Simulation summary

| compound | system | theory | remark | min E_seg vs. substitutional solute in bulk Ir (E_seg < 0: segregation favored) [eV] |
|---|---|---|---|---|
| phosphorus impurity at the CSL Σ3 (112)[11̄0] symmetric tilt boundary in face-centred cubic iridium | one solute atom per 0.72 nm² | GGA-PBEsol | the same calculation in r2SCAN missed its lab check | -1.23 |